Ge2 Ta1 Ti1 (Amm2, #38), (010) surface, 4.5 Å film / DFT-PBE / γ_surf: 1.57 J/m2
TaNbO5 (Pmn21) / DFT (LDA) / unit-cell edge length a: 3.811 Å / lattice constant b: 3.868 Å / lattice constant c: 12.90 Å
zinc-blende InP (F-43m, #216), (110) surface, 10.5 Å film / DFT-PBEsol / ionisation energy: 5.32 eV [expt.: ionisation energy 5.68 eV (single crystal, (110) face, photoelectric threshold)]
C2 Si1 Ta1 (P3m1, #156), substitutional In on the Ta site, 1 in 9 / DFT-PBEsol / energy of substitution: 1.36 eV
hexagonal close-packed Ru, (0001) surface, 12.7 Å film / PET-MAD-S 1.6 (machine-learned potential) / γ_surf: 2.75 J/m2
Al9 Ba1 Fe2 (P6/mmm, #191), neutral Al self-interstitial, 24-atom cell / revTPSS / DOS within ~0.4 eV of E_F: 0.449 states/eV per atom
Bi6 S1 Se2 Te6, 2D slab / DFT-HSE06 / ionisation energy: 5.85 eV
O2 Si1 (C2, #5) / HSE06+D3(BJ) / calculated maximum bandgap in the neighbourhood of the Fermi energy: 7.451 eV / calculated energy gap between occupied and unoccupied states: 7.451 eV [expt.: O2 Si1 (quartz, P3121): band gap 9.0 eV (approximate)]